We ran r2SCAN+rVV10 on the band of the antisymmetric deformation of CH3 bonded to C (mixed with the scissor of CH2 bonded to C and N; 4 modes per cell) at the reacting site after the step O-H* + O-Hf(NEtMe)3* → (O)2Hf(NEtMe)2* + HNEtMe (earlier: Hf(NEtMe)4 binds at O-H and loses NEtMe as HNEtMe) on amorphous SiO2 with 4.1 OH per nm² (1.5 nm² cell) (remark: such values missed their lab check in r2SCAN+rVV10; one small patch, and a learned potential made the glass; the product may have lower forms) and found that its intensity-weighted centroid of the harmonic frequencies is 1485 1/cm and its harmonic band position after H → D exchange is 1076 1/cm.
We ran RPBE at r2SCAN's lattice on a H_i-C_i pair in diamond cubic silicon (space group Fd-3m) (charge -1, C1 symmetry, local vibrational mode: the 3rd highest of 6, a bend or wag of H across its bond to C) and found that its harmonic mode frequency ω (64-site supercell, Brillouin zone sampled at one point) is 906 1/cm.
We ran DFT (PBEsol) on the band of the C-O stretch of CO bonded to Mo (the higher in wavenumber of 2 such; one mode per cell) at the reacting site after the step Mo(CO)6 → Mo(CO)5* + CO on hydroxylated m-HfO2(-111) surface (OH coverage: 2.3 nm⁻² terminal, 2.3 nm⁻² bridging) (1.3 nm² supercell) (remark: such values missed their lab check in r2SCAN+rVV10; the product may have lower forms) and found that its vibrational frequency in the harmonic approximation is 2084 1/cm.
When a Si_N-Hf_Si pair in beta-silicon nitride (space group P63/m) (charge +4, Cs symmetry, local vibrational mode: the 2nd highest of 4 found about its light atoms, mostly of atoms other than the defect's Si, in a phonon gap) is calculated with RPBE at r2SCAN's lattice (remark: its lab check passed, but had no case like this; further local modes may be missing), the vibrational frequency in the harmonic approximation is 799 1/cm.